Computed values

Au$_2$Ga$_2$Sr (space group P4/nmm); r²SCAN; R at λ = 450 nm 68 %; R at λ = 550 nm 70 %; R at λ = 633 nm 70 %; R at λ = 650 nm 70 %